Computed values

1. Ba2NCl [R-3m], Te(Cl) defect, site fraction 1/7: DD-PBE0 net spin moment of the cell 1 μB, largest spin moment on one atom 0.177 μB
2. Zn2Ti3O [P4132], (001)-oriented surface, 5.1 Å slab: HSE06 density of states within about 0.2 eV of the Fermi level 0.556 states/eV per atom
3. ZrOTe [P4/nmm], sheet, 1 layer: SevenNet-0+D3(BJ) (machine-learned potential) formation energy -2.05 eV/atom
4. In2Pd4Mg3 [P-3m1], neutral Pd(In) defect, 36-atom supercell, elemental reference states: r2SCAN+rVV10 formation energy 0.63 eV